## trigonal In₂YBa₃O₆ [P3̄m1]
r2SCAN results
Ba 5d projected DOS at the Fermi level (states/eV per Ba atom): 0.19
Y 4d projected DOS at the Fermi level (states/eV per Y atom): 0.040
In 5s projected DOS at the Fermi level (states/eV per In atom): 0.27
In 5p projected DOS at the Fermi level (states/eV per In atom): 0.32
O 2p projected DOS at the Fermi level (states/eV per O atom): 0.14

## monoclinic Ga₃IrLa₂ [Cm]
r2SCAN results
La 5d projected DOS at the Fermi level (states/eV per La atom): 0.71
La 4f projected DOS at the Fermi level (states/eV per La atom): 0.091
Ir 5d projected DOS at the Fermi level (states/eV per Ir atom): 0.38
Ga 4s projected DOS at the Fermi level (states/eV per Ga atom): 0.052
Ga 4p projected DOS at the Fermi level (states/eV per Ga atom): 0.37

## tetragonal Tl₃HgNa₄ [P4̄m2]
r2SCAN results
Hg 5d projected DOS at the Fermi level (states/eV per Hg atom): 0.012
Tl 6s projected DOS at the Fermi level (states/eV per Tl atom): 0.020
Tl 6p projected DOS at the Fermi level (states/eV per Tl atom): 0.49

## SrCaGe4 [Immm]
r2SCAN results
Sr 4d projected DOS at the Fermi level (states/eV per Sr atom): 0.28
Ca 3d projected DOS at the Fermi level (states/eV per Ca atom): 0.21
Ge 4s projected DOS at the Fermi level (states/eV per Ge atom): 0.062
Ge 4p projected DOS at the Fermi level (states/eV per Ge atom): 0.27

## cubic AuMg₂Y [F4̄3m]
r2SCAN results
Y 4d projected DOS at the Fermi level (states/eV per Y atom): 1.04
Au 5d projected DOS at the Fermi level (states/eV per Au atom): 0.053

## SrScNi10 [Pmmm]
r2SCAN results
Sr 4d projected DOS at the Fermi level (states/eV per Sr atom): 0.20
Sc 3d projected DOS at the Fermi level (states/eV per Sc atom): 0.27
Ni 3d projected DOS at the Fermi level (states/eV per Ni atom): 0.76

## La2Rh2Si [C2/c]
r2SCAN results
La 5d projected DOS at the Fermi level (states/eV per La atom): 0.73
La 4f projected DOS at the Fermi level (states/eV per La atom): 0.081
Rh 4d projected DOS at the Fermi level (states/eV per Rh atom): 0.36
Si 3p projected DOS at the Fermi level (states/eV per Si atom): 0.47

## tetragonal AlPdBa [P4/nmm]
r²SCAN+rVV10 results
Ba 5d projected DOS at the Fermi level (states/eV per Ba atom): 0.78
Pd 4d projected DOS at the Fermi level (states/eV per Pd atom): 0.20
Al 3p projected DOS at the Fermi level (states/eV per Al atom): 0.50

## tetragonal Sn₃ZnPt₄Ca₂ [P4̄m2]
r2SCAN results
Ca 3d projected DOS at the Fermi level (states/eV per Ca atom): 0.42
Pt 5d projected DOS at the Fermi level (states/eV per Pt atom): 0.40
Zn 3d projected DOS at the Fermi level (states/eV per Zn atom): 0.010
Sn 5s projected DOS at the Fermi level (states/eV per Sn atom): 0.050
Sn 5p projected DOS at the Fermi level (states/eV per Sn atom): 0.59

## orthorhombic SnAgAu₂ [Pmmn]
r2SCAN results
Au 5d projected DOS at the Fermi level (states/eV per Au atom): 0.072
Ag 4d projected DOS at the Fermi level (states/eV per Ag atom): 0.044
Sn 5s projected DOS at the Fermi level (states/eV per Sn atom): 0.10
Sn 5p projected DOS at the Fermi level (states/eV per Sn atom): 0.40

## tetragonal GaZnCu₂La [I4̄m2]
r2SCAN results
La 5d projected DOS at the Fermi level (states/eV per La atom): 1.38
La 4f projected DOS at the Fermi level (states/eV per La atom): 0.12
Cu 3d projected DOS at the Fermi level (states/eV per Cu atom): 0.13
Zn 3d projected DOS at the Fermi level (states/eV per Zn atom): 0.015
Ga 4s projected DOS at the Fermi level (states/eV per Ga atom): 0.043
Ga 4p projected DOS at the Fermi level (states/eV per Ga atom): 0.98

## tetragonal PdLaSr₂ [P4/nmm]
r2SCAN results
Sr 4d projected DOS at the Fermi level (states/eV per Sr atom): 0.64
La 5d projected DOS at the Fermi level (states/eV per La atom): 0.74
La 4f projected DOS at the Fermi level (states/eV per La atom): 0.081
Pd 4d projected DOS at the Fermi level (states/eV per Pd atom): 0.045

## monoclinic PuLa₂Sr₃Te₆ [C2/m]
r²SCAN+rVV10 results
Te 5p projected DOS at the Fermi level (states/eV per Te atom): 0.062

## orthorhombic Pd₄VTa [Pmmm]
r2SCAN results
Ta 5d projected DOS at the Fermi level (states/eV per Ta atom): 0.84
V 3d projected DOS at the Fermi level (states/eV per V atom): 1.17
Pd 4d projected DOS at the Fermi level (states/eV per Pd atom): 0.26

## CaAg2Zn2 [I4/mmm]
r2SCAN results
Ca 3d projected DOS at the Fermi level (states/eV per Ca atom): 0.62
Ag 4d projected DOS at the Fermi level (states/eV per Ag atom): 0.040
Zn 3d projected DOS at the Fermi level (states/eV per Zn atom): 0.005

## tetragonal Cu₂PSe₄ [I4̄2m]
r2SCAN results
Cu 3d projected DOS at the Fermi level (states/eV per Cu atom): 1.04
P 3p projected DOS at the Fermi level (states/eV per P atom): 0.047
Se 4p projected DOS at the Fermi level (states/eV per Se atom): 1.10

## orthorhombic Au₄Ag₃Pt [Immm]
r2SCAN results
Pt 5d projected DOS at the Fermi level (states/eV per Pt atom): 0.37
Ag 4d projected DOS at the Fermi level (states/eV per Ag atom): 0.039
Au 5d projected DOS at the Fermi level (states/eV per Au atom): 0.084

## tetragonal WNbTa₂ [P4/mmm]
r2SCAN results
Ta 5d projected DOS at the Fermi level (states/eV per Ta atom): 0.84
Nb 4d projected DOS at the Fermi level (states/eV per Nb atom): 1.07
W 5d projected DOS at the Fermi level (states/eV per W atom): 0.91

## tetragonal NiCoNb₄ [P4/mcc]
r2SCAN results
Nb 4d projected DOS at the Fermi level (states/eV per Nb atom): 1.04
Co 3d projected DOS at the Fermi level (states/eV per Co atom): 0.64
Ni 3d projected DOS at the Fermi level (states/eV per Ni atom): 0.48

## Mg2AuGa8 [P4/mmm]
r2SCAN results
Au 5d projected DOS at the Fermi level (states/eV per Au atom): 0.12
Ga 4s projected DOS at the Fermi level (states/eV per Ga atom): 0.14
Ga 4p projected DOS at the Fermi level (states/eV per Ga atom): 0.33

## orthorhombic Zn₃Pd [Pmmn]
r2SCAN results
Pd 4d projected DOS at the Fermi level (states/eV per Pd atom): 0.15
Zn 3d projected DOS at the Fermi level (states/eV per Zn atom): 0.006

## orthorhombic Zn₅AgBa₂ [Cmcm]
r2SCAN results
Ba 5d projected DOS at the Fermi level (states/eV per Ba atom): 0.98
Ag 4d projected DOS at the Fermi level (states/eV per Ag atom): 0.023
Zn 3d projected DOS at the Fermi level (states/eV per Zn atom): 0.005

## tetragonal ZnCuYCa [P4mm]
r2SCAN results
Ca 3d projected DOS at the Fermi level (states/eV per Ca atom): 0.58
Y 4d projected DOS at the Fermi level (states/eV per Y atom): 0.81
Cu 3d projected DOS at the Fermi level (states/eV per Cu atom): 0.070
Zn 3d projected DOS at the Fermi level (states/eV per Zn atom): 0.008

## Sr3Ag6Sb5 [Pmmn]
r²SCAN+rVV10 results
Sr 4d projected DOS at the Fermi level (states/eV per Sr atom): 0.19
Ag 4d projected DOS at the Fermi level (states/eV per Ag atom): 0.077
Sb 5s projected DOS at the Fermi level (states/eV per Sb atom): 0.022
Sb 5p projected DOS at the Fermi level (states/eV per Sb atom): 0.55

## Ba8AgAu4 [C2/m]
r2SCAN results
Ba 5d projected DOS at the Fermi level (states/eV per Ba atom): 1.06
Ag 4d projected DOS at the Fermi level (states/eV per Ag atom): 0.021
Au 5d projected DOS at the Fermi level (states/eV per Au atom): 0.041

## cubic ZnCuMgY [F4̄3m]
r2SCAN results
Y 4d projected DOS at the Fermi level (states/eV per Y atom): 0.99
Cu 3d projected DOS at the Fermi level (states/eV per Cu atom): 0.10
Zn 3d projected DOS at the Fermi level (states/eV per Zn atom): 0.010

## HfZr3Pd4 [Pm]
r2SCAN results
Hf 5d projected DOS at the Fermi level (states/eV per Hf atom): 0.94
Zr 4d projected DOS at the Fermi level (states/eV per Zr atom): 1.10
Pd 4d projected DOS at the Fermi level (states/eV per Pd atom): 0.15

## orthorhombic Bi₃RhSr [Pmn2₁]
r²SCAN+rVV10 results
Sr 4d projected DOS at the Fermi level (states/eV per Sr atom): 0.25
Rh 4d projected DOS at the Fermi level (states/eV per Rh atom): 0.60
Bi 6s projected DOS at the Fermi level (states/eV per Bi atom): 0.067
Bi 6p projected DOS at the Fermi level (states/eV per Bi atom): 0.49

## tetragonal InIr₂Mg₂ [P4/mbm]
r2SCAN results
Ir 5d projected DOS at the Fermi level (states/eV per Ir atom): 0.21
In 5s projected DOS at the Fermi level (states/eV per In atom): 0.010
In 5p projected DOS at the Fermi level (states/eV per In atom): 0.20

## orthorhombic Cu₄Hf₃Si₄ [Immm]
r2SCAN results
Hf 5d projected DOS at the Fermi level (states/eV per Hf atom): 0.96
Cu 3d projected DOS at the Fermi level (states/eV per Cu atom): 0.097
Si 3p projected DOS at the Fermi level (states/eV per Si atom): 0.13

## tetragonal Ga₇PtLa₂ [P4mm]
r2SCAN results
La 5d projected DOS at the Fermi level (states/eV per La atom): 0.32
La 4f projected DOS at the Fermi level (states/eV per La atom): 0.095
Pt 5d projected DOS at the Fermi level (states/eV per Pt atom): 0.12
Ga 4s projected DOS at the Fermi level (states/eV per Ga atom): 0.051
Ga 4p projected DOS at the Fermi level (states/eV per Ga atom): 0.17

## Ba3Sr3AuIn2 [P-62m]
r2SCAN results
Ba 5d projected DOS at the Fermi level (states/eV per Ba atom): 0.40
Sr 4d projected DOS at the Fermi level (states/eV per Sr atom): 0.35
Au 5d projected DOS at the Fermi level (states/eV per Au atom): 0.016
In 5s projected DOS at the Fermi level (states/eV per In atom): 0.021
In 5p projected DOS at the Fermi level (states/eV per In atom): 0.77